Calculated properties

Calculations on N substituting for O in Ag5Pb2O6 [P-31m] (16.7% N) with r²SCAN (remark: doubtful) yield a near-Fermi-level density of states (DOS, window half-width ≈ 0.4 eV) of 0.101 states/eV per atom. With GGA-PBEsol, we obtain for Ti2MoWFe8 [P3m1] (remark: doubtful) a near-Fermi-level density of states (DOS, window half-width ≈ 0.4 eV) of 1.317 states/eV per atom, a spin polarisation of the electronic states near the Fermi level of 1.88 % and a largest local magnetic moment (spin contribution) of 0.789 μ_B. Calculations on tin on a lattice site (Sn_Sb) in rhombohedral Sb [R-3m, #166] (1 out of 32) with rSCAN (remark: doubtful) yield a near-Fermi-level density of states (DOS, window half-width ≈ 0.4 eV) of 0.154 states/eV per atom. Calculations on IrRhAl₂ [P4/mmm, #123] with r²SCAN yield a near-Fermi-level density of states (DOS, window half-width ≈ 0.4 eV) of 0.282 states/eV per atom.